First-principles data

MACE-MPA-0+D3(BJ) (machine-learned potential) predicts that MgSiO3 (Ibam) has a lowest optical phonon at the zone centre (negative if imaginary) of -26.46 cm⁻¹.
MACE-MPA-0 (machine-learned potential) predicts that Pb2TiSnO6 (Pmm2) has a lowest optical phonon at the zone centre (negative if imaginary) of -41.33 cm⁻¹.
RPBE gives tetragonal ordered InP0.5As0.5 (P-4m2) (+2.4% shear, axes [110] and [001]) a lowest optical phonon at the zone centre (negative if imaginary) of 59.96 cm⁻¹.
GFN1-xTB (tight binding) predicts that orthorhombic ordered W0.5Mo0.5Se2 (Pmmn) (uniaxial strain ε = +0.5% along [010]) has a lowest optical phonon at the zone centre (negative if imaginary) of 19.85 cm⁻¹.
PBE predicts that anatase TiO2 ((100) biaxial strain, ε = -3%) has a lowest optical phonon at the zone centre (negative if imaginary) of 43.14 cm⁻¹.
PET-OMat-S (machine-learned potential) predicts that monoclinic ordered Sn0.5GeSi1.5N4 (Pm) has a lowest optical phonon at the zone centre (negative if imaginary) of 84.91 cm⁻¹.
MACE-MPA-0 (machine-learned potential) predicts that rhombohedral GaScO3 (R3) has a lowest optical phonon at the zone centre (negative if imaginary) of 128.8 cm⁻¹.
SevenNet-0 (machine-learned potential) gives rhombohedral ordered CoGe0.25Si0.75 (R3) (at 8 gigapascals) a lowest optical phonon at the zone centre (negative if imaginary) of 160.9 cm⁻¹.
PET-MAD-S 1.6 (machine-learned potential) gives InGaAlP3 (P3m1) a lowest optical phonon at the zone centre (negative if imaginary) of 58.59 cm⁻¹.
Tersoff (force field) gives monoclinic ordered Ge0.25Si0.75 (C2) ((001) biaxial strain, ε = -3%) a lowest optical phonon at the zone centre (negative if imaginary) of 151.3 cm⁻¹.
PBEsol gives cubic BaTaO3 (Pm-3m) a lowest optical phonon at the zone centre (negative if imaginary) of 122.7 cm⁻¹.
PBE gives a sheet of Bi2S3 a lowest optical phonon at the zone centre (negative if imaginary) of 42.95 cm⁻¹.